Calculated properties

orthorhombic B2NP (Pmn2_1), sheared by +1.8% between the [100] and [010] axes by GW (G0W0@HSE06) -> calculated Eg^dir 1.867 eV
rhombohedral KZn4P3 (R-3m) by TASK -> calculated Eg^dir 1.490 eV
monoclinic H4SnP2F2 (C2/m), (001)-plane biaxial strain: -3%, cell clamped out of plane by HSE06+D3(BJ) -> calculated Eg^dir 2.621 eV, E(ε) − E(0) 7.092 meV atom⁻¹, average in-plane stress (tensile positive) -2.928 GPa
trigonal Sn2TiS3Se3 (P3m1) by HSE06+D3(BJ) -> calculated Eg^dir 1.066 eV, hole conductivity effective mass (directional harmonic mean) 0.252 m_e, Hill-averaged shear modulus GH 28.26 GPa, E_VRH 69.79 GPa, C11 140.0 GPa, C12 34.17 GPa
tetragonal Sr2Se3 (I4_1md), under an applied pressure of 1 GPa by mBJ -> calculated Eg^dir 1.046 eV
Pb3Sn2S2Se3 (R3m) by HSE06 -> calculated Eg^dir 0.350 eV
Sc4La3BiO12 (P1) by CAM-B3LYP -> calculated Eg^dir 7.638 eV
Ag4TeS7 (P1), +1.2% biaxial strain in the (001) plane by PBEsol -> calculated Eg^dir 1.019 eV
monoclinic InGa2Te2Se (Cm), (001)-plane biaxial strain: -1.5% by HISS+SOC -> calculated Eg^dir 2.063 eV
orthorhombic Zn3STe2 (C222) by r2SCAN0+SOC -> calculated Eg^dir 2.038 eV
tetragonal Cs2N3Br (P4/mbm) by HSE06 -> calculated Eg^dir 5.190 eV
orthorhombic bismuth indate (Pna2_1), (001)-plane biaxial strain: +2.4% by HSE06 -> calculated Eg^dir 4.098 eV
VOCl2Br (C2/m) by DD-RSH-CAM -> calculated Eg^dir 2.264 eV
hexagonal MgCd2Se3 (P6_3mc) by evGW0@PBEsol -> calculated Eg^dir 2.019 eV
Na2Li2SrP2 (R-3m) by HSE06 -> calculated Eg^dir 1.898 eV, Hill-averaged shear modulus GH 30.52 GPa, E_VRH 72.19 GPa, C11 89.99 GPa, C12 19.02 GPa, C13 16.76 GPa
rhombohedral Pb4SSe2Te (R3m), (11-20)-plane biaxial strain: +1.5% by optB86b-vdW -> calculated Eg^dir 0.664 eV